{"formula": "stannite Cu2CdGeSe4", "sg": "I-42m", "case": "Cd on Cu's site, in the growth that favours it most", "xc": "r2SCAN with HSE06 band edges", "remark": "further charges may be stable", "energy of defect formation with the Fermi level at the gap centre [eV]": 0.31}
{"formula": "HfZrO4", "sg": "Pc", "case": "Y_Zr-Al_Zr associate, ordered alloy structure", "xc": "HSE06", "complex binding energy (energy cost of separating the pair) for (Al_Zr-Y_Zr) (q = 0) formed from Al_Zr (q = 0) + Y_Zr (q = 0) [eV]": 1.28, "complex binding energy (energy cost of separating the pair) for (Al_Zr-Y_Zr) (q = -2) formed from Al_Zr (q = -1) + Y_Zr (q = -1) [eV]": -0.04}
{"formula": "BaLa5Te8", "sg": "I-4", "case": "(110) surface, ending in half a plane of Ba over Te", "xc": "r2SCAN+rVV10", "averaged surface energy E_surf [J/m2]": 0.69, "average of the principal surface stresses (mean of both faces, tension positive) [N/m]": 0.3}
{"formula": "Cd2TeSe", "sg": "P3m1", "xc": "r2SCAN+rVV10", "computed smallest direct gap [eV]": 0.64, "computed energy gap including spin-orbit interaction [eV]": 0.39}
{"formula": "SrHgSn (10-10) surface", "sg": "P63mc", "case": "terminated by a half-occupied layer of Sr, with HgSn beneath", "xc": "r2SCAN", "surface formation energy [J/m2]": 0.8}
{"formula": "wolframite-type ScNbO4", "sg": "P2/c", "case": "neutral V_Nb center, in the niobium-rich limit", "xc": "r2SCAN", "formation energy before relaxation [eV]": 19.14, "ΔM_tot [μ_B]": 1}
{"formula": "Ta2V0.917Ni0.083O6", "sg": "P42/mnm", "case": "random alloy", "xc": "r2SCAN+U", "mean nearest-neighbor V–O bond distance [angstrom]": 2.12, "mean nearest-neighbor Ni–O bond distance [angstrom]": 2.10}
{"formula": "Sr2GaSiP", "sg": "P21/m", "case": "V_Ga center", "xc": "HSE06", "E(1+/0) - E_VBM [eV]": 0.43, "E_CBM - E(1+/0) [eV]": 0.01}
{"formula": "4H-SiC", "case": "V_Si-P_Si associate", "xc": "HSE06", "remark": "P_Si–v_Si(+1) can rearrange into a lower defect; P_Si–v_Si can rearrange into a lower defect; another spin is within 0.1 eV", "μ_spin(q = +1) [μ_B]": 0}
{"formula": "wurtzite GaN", "sg": "P63mc", "case": "F_i-Be_Ga associate", "xc": "HSE06", "remark": "Be_Ga–F_i(+1) can rearrange into a lower defect; Be_Ga–F_i can rearrange into a lower defect; F_i can rearrange into a lower defect", "complex binding energy (energy cost of separating the pair) for (Be_Ga-F_i) (q = +1) formed from Be_Ga (q = 0) + F_i (q = +1) [eV]": 1.55}
{"formula": "beta-Si3N4", "case": "H_i-V_N associate", "xc": "r2SCAN", "remark": "the host may rearrange around v_N–H_i(0)", "E(2+/0) - E_VBM [eV]": 1.03, "E(0/2−) - E_VBM [eV]": 3.51}
{"formula": "MoS2", "sg": "P63/mmc", "case": "self-trapped electron", "xc": "r2SCAN+rVV10", "remark": "The perfect crystal gains by a distortion that a defect or a carrier set off in another calculation, so it is probably unstable at 0 K, and these numbers are for the undistorted form; no self-trapped carrier was found", "self-trapping energy [eV]": 0.00}